According to PBEsol, Al diffusion along the coincidence interface of Rh(111) with β-Si3N4(0001) (25:3 heterointerface supercell, azimuthal angle 30°, misfit strain of 2% and 2% accommodated in Si3N4) (remark: the same calculation in r2SCAN missed its lab check; an idealized interface) has an Al–V pair migration energy along [-101] (Rh sites) of 1.94 eV, an Al–V pair migration energy along [1-21] (Rh sites) of 1.94 eV, an Al interstitial(cy) migration barrier along [-101] of 2.23 eV and an Al interstitial(cy) migration barrier along [1-21] of 2.23 eV.